compound, space group, system, measured, method, remark, result
AlGa3As4 (aluminum gallium arsenide), Pm-3m, -, -, SCAN, -, ΔE_f -0.04 eV per atom
Ge1 Pd6 Si2, P3, "neutral point defect Vac_Si (site 1 of 2), 27-atom host supercell", -, SCAN, -, mean density of states in a window of roughly ±0.4 eV centred on E_F 0.338 states/eV per atom
AuBe5-type ZrNi5, F-43m, -, -, AM05, doubtful, mean density of states in a window of roughly ±0.4 eV centred on E_F 1.175 states/eV per atom; electron spin polarization in an energy window around E_F -11.49 %
In3Ga2Al3P8, Cm, -, -, GGA-PBEsol, -, ΔE_f -0.37 eV per atom
Li2TaSbO6, R-3, "(11-20) surface, 7.8 Å film", -, MACE-MPA-0 (machine-learned potential), -, surface energy σ 1.17 J/m^2
MgRh6As4 (magnesium rhodium arsenide), P-6m2, "point defect Pt_Rh (4-fold site), site fraction 1/18", -, PET-OMat-S (machine-learned potential), -, ΔE_sub 0.36 eV
As1 Hg2 I1, R3m, -, -, PET-OMAD-S (machine-learned potential), -, elastic tensor component C44 1.99 GPa
Al2AsSb, R3m, -, -, PBE0@PBE, -, calculated smallest valence-to-conduction band gap at the same k-point 1.752 eV
In3Ga3As5P, Cm, -, -, MACE-MPA-0 (machine-learned potential), -, shear modulus (VRH average) 24.95 GPa; aggregate Young's modulus Y (VRH) 65.13 GPa; Γ-point frequency of the computational cell's topmost phonon branch 298.1 cm⁻¹; ΔE_mix vs. R3m InGaAs2 and R3m InGaP2 3.386 meV/atom
NbC (niobium carbide), F-43m, "(110) surface plane, thickness t = 6.8 Å", NbC (Fm-3m): mean surface energy = 2.35 J/m², GGA-PBEsol, -, surface energy σ 2.16 J/m^2
AuLiTe4 (gold lithium telluride), P2/c, "(010) surface plane, thickness t = 4.4 Å", -, GGA-PBEsol, -, ionization potential (IP) 5.03 eV
Na2LiSb (sodium lithium antimonide), P6_3mc, -, -, B3LYP, -, calculated E_g 1.97 eV
InGaAlN3 (indium gallium aluminum nitride), P3m1, "point defect Pb_Al (site 1 of 2), site fraction 1/6", -, vdW-DF-cx, "doubtful: the moment doesn't fit the electron count, so bands are partly filled on this k-mesh", total spin magnetic moment of the cell 0.879 μ_B; maximum local spin moment 0.129 μ_B
LaRu2P2 (lanthanum ruthenium phosphide), I4/mmm, "(101) surface plane, thickness t = 11.3 Å", -, r²SCAN, doubtful: it includes the strain energy of another functional's geometry, surface energy σ 1.56 J/m^2
Hf2TiN3 (hafnium titanium nitride), Immm, -, -, rev-vdW-DF2, -, mean density of states in a window of roughly ±0.2 eV centred on E_F 0.376 states/eV per atom
Mo1 S5 Se1 W2, -, "neutral point defect Vac_W (next to 5 S and 1 Se) in a sheet, 27-atom host supercell", -, r²SCAN+D3(BJ), doubtful, ionization potential (IP) 5.74 eV
ZrTiO4, Pmn21, "(100) surface, 3.9 Å film", -, PBE+U, doubtful: it includes the strain energy of another functional's geometry, surface energy σ 0.46 J/m^2
In3NPAs, P3m1, "(11-20) surface, 4.0 Å film", -, GGA-PBEsol, -, surface energy σ 0.39 J/m^2
intermetallic RuPtCu2Al4, Cmm2, -, -, r²SCAN+rVV10, doubtful: it includes the strain energy of another functional's geometry, ΔE_f -0.66 eV per atom
HfSiC2, Cm, -, -, GGA-PBE, -, ΔE_f -0.09 eV per atom
InSb (indium antimonide), P3m1, "neutral point defect Vac_In, 36-atom host supercell", -, HSE, doubtful, total spin magnetic moment of the cell 1 μ_B
Mo1 Re1 S2 Te2, Imm2, "neutral point defect Te_i, 24-atom supercell, elemental reference states", -, DFT-LDA, doubtful: it includes the strain energy of another functional's geometry, formation enthalpy 2.77 eV
Zr4Ti4N5 (zirconium titanium nitride), P-4m2, "point defect C_N (next to 2 Ti and 4 Zr), 10% C substitution", -, r²SCAN, -, mean density of states in a window of roughly ±0.4 eV centred on E_F 0.557 states/eV per atom
WZrSi2 (tungsten zirconium silicide), -, "thin (010)-oriented layer, about 10 Å thick, orientation given in the ordered crystal's axes, with hafnium in place of the outermost zirconium", -, revPBE, -, mean density of states in a window of roughly ±0.2 eV centred on E_F 0.670 states/eV per atom